First-principles data

## rock-salt LiCl [Fm-3m], -2% uniaxial strain along [111]
PBE results
total energy per atom referenced to zero strain: 1.312 meV per atom
uniaxial stress (+ tensile, − compressive): -1.220 GPa

## Cu2InGaO4 [P-3m1, No. 164], biaxially strained by +2.4% in the (10-10) plane
PBE results
remark: doubtful: the gap is so narrow that the bands may be crossed or inverted
calculated E_g: 0.14 eV